Calculated properties

crystal  symmetry  system  theory  shortest distance from V to the nearest V [Å]  shortest distance from V to the nearest Si [Å]  shortest distance from Si to the nearest Si [Å]
hexagonal vanadium disilicide  P6₂22, no. 180  antisite mixing between the sublattices, LRO parameter 0.90, ordered = 1, random = 0  DFT-PBEsol  2.43  2.37  2.37